* tetragonal LaBiAl2O6 [I-42m], at 1.5 GPa: PBE conduction-band effective mass 0.31 m0
* Cs2BrI [P4/mmm], -1.5% biaxial strain in the (001) plane: MACE-MPA-0 (machine-learned potential) volume per atom 45.3 Å³/atom
* FeCoB2 [P21/m], +4.5% uniaxial strain along [001], other dimensions held: PBE near-Fermi-level density of states (DOS, window half-width ≈ 0.2 eV) 0.654 states/eV per atom, spin polarisation near the Fermi level -65.88 %, max. atomic spin moment m_s 1.190 Bohr magnetons
* monoclinic SnSiN2O [Cc]: PBE G_VRH 49.40 GPa, E_Hill 121.2 GPa, isotropic Poisson ratio (VRH) 0.227, longitudinal sound velocity v_l (polycrystalline) 5.808 km/s, speed of sound (shear waves, polycrystal) 3.452 km/s
* CrPS4 [C2/m], spins alternating (110) planes: rev-vdW-DF2 net spin moment 0.00 μB per atom
* ZrGeSi [Fdd2], at 1.5 GPa: CHGNet 0.3.0 (machine-learned potential) (remark: doubtful: it relaxed to a cell whose proportions differ from the given one's by over 8%) volume per atom 17.4 Å³/atom
* SnO2, sheet: PBE valence band maximum below the vacuum level 8.33 eV
* Te2MoO9 [P-3m1], at 10 GPa: PET-OMAD-S (machine-learned potential) volume per atom 13.7 Å³/atom